DFT results

| Formula | Space group | Theory | Volume [Å³ per atom] |
|---|---|---|---|
| LiScPt<sub>2</sub> | Fm-3m | r²SCAN | 15.5 |